adsorbate-free Cu (111) facet, C atom (in C4H12N2Ti; bonded to 3 H and N; C-N 1.45 Å) of the adsorbed product of the step Ti(NMe2)3* → Ti(NMe2)2* + NMe2* (earlier: Ti(NMe2)4 dissociates at its bond to NMe2), coverage 1.14 × 10¹⁴ cm⁻² | r2SCAN+rVV10 (remark: the product may have lower forms) | minimum C–H bond length 1.10 Å | longest C–H bond length 1.11 Å | height h above the top non-H atom of the adsorbate-free slab 3.4 Å
adsorbate-free Ti (0001) facet, C atom (in C2H6N; bonded to 3 H and N, and to 2 Ti of the surface) of reacted SiMe2(NMe2)2 (split into C4H10NSi (on Ti), 2 × H (on Ti) and C2H6N (on Ti)), coverage 0.84 × 10¹⁴ cm⁻² | r2SCAN+rVV10 (remark: other products may be lower) | minimum C–H bond length 1.09 Å | longest C–H bond length 1.18 Å | internuclear distance of the carbon-nitrogen bond 1.43 Å | shortest C–Ti_surf bond distance 2.50 Å | maximum C–Ti bond distance to the substrate 2.66 Å | height h above the top non-H atom of the adsorbate-free slab 2.1 Å
Si(100)-(2×1):H with H–Si–Si–H dimers, C atom (in C6H18N3V; bonded to 3 H and N; one of 6 alike) of the adsorbed product of the step Si-H* + V(NMe2)4 → Si-V(NMe2)3* + HNMe2, coverage 0.85 × 10¹⁴ cm⁻² | r2SCAN+rVV10 (remark: the product may have lower forms) | minimum C–H bond length 1.09 Å | longest C–H bond length 1.10 Å | internuclear distance of the carbon-nitrogen bond 1.44 Å | height h above the top non-H atom of the adsorbate-free slab 4.3 Å
clean AlN(10-10) surface, C atom (in C4H10AlO; bonded to 3 H and Al) of reacted AlMe2(OiPr) (split into C4H10AlO (on Al and N) and CH3 (on Al)), coverage 0.59 × 10¹⁴ cm⁻² | r2SCAN+rVV10 (remark: other products may be lower) | minimum C–H bond length 1.09 Å | longest C–H bond length 1.10 Å | internuclear distance of the carbon-aluminum bond 1.94 Å | height h above the top non-H atom of the adsorbate-free slab 3.2 Å